DFT results

With r²SCAN+rVV10, we obtain for the reaction SiH3CH3(g) → SiH2CH3* + H* (dissociative adsorption) at two neighbouring atoms of a step's edge (bare Si and bare Si) on stepped Si(001)-(2×1) with nonrebonded SB steps, H-terminated except at the reaction site (slab model with a 4.73 nm² lateral cell) a d(Si–Si) at the TS (bond formed) of 3.17 Å, a d(H–Si) at the TS (bond formed) of 1.68 Å, a transition-state interatomic distance of the Si–H bond broken in the reaction of 1.70 Å and a lower bound on the imaginary vibrational wavenumber of the transition state of 114 cm^-1.